Computed values

zinc metaborate (ZnB₂O₄) (space group I-42d, #122) / r²SCAN+rVV10 / density 3.95 g/cm³ / cohesive energy 6.01 eV/atom [experiment: ZnB2O4 (phase not stated): density = 4.2 g/cm³ (single crystal)]
Ba2WRe2O12 (space group P-1) / DFT (r2SCAN) / density 5.49 g/cm³ / energy above competing phases 27 meV/atom / cohesive energy 6.01 eV/atom